OH-functionalized amorphous SiO2 at 4.1 OH/nm², etch step (*O)3SiCl + Cl2(g) → (*O)2SiCl2 + *OCl (Cl2 breaking the Si-O back bond), Si center with bond distances of 1.61, 1.63 and 1.64 Å to O and 2.01 Å to Cl before reaction, 1.64 Å bond cleaved, 1.45 nm² simulation cell by r²SCAN+rVV10 (remark: one patch of a glass that a learned potential made; one site of one small amorphous model; the surface is metastable, as it has a lower form; charges from the smooth valence density) → total QTAIM charge of the gas-derived atoms with the reaction products adsorbed -0.50 e